First-principles data

formula  system  theory  remark  result
isolated neutral Fe–Ru diatomic system  lowest-energy state found, with respect to the isolated atoms  scalar-relativistic PBE0  not checked against measurements  interaction energy (0.25 Å apart) 11567.3 eV; interaction energy (0.3 Å apart) 7441.0 eV; interaction energy (0.35 Å apart) 4988.4 eV; interaction energy (0.4 Å apart) 3471.1 eV; interaction energy (0.45 Å apart) 2476.0 eV; interaction energy (0.5 Å apart) 1813.9 eV
isolated neutral Na–Re diatomic system  lowest-energy state found, with respect to the isolated atoms  scalar-relativistic PBE0  not checked against measurements  interaction energy (0.6 Å apart) 654.5 eV; interaction energy (0.7 Å apart) 376.5 eV; interaction energy (0.8 Å apart) 231.0 eV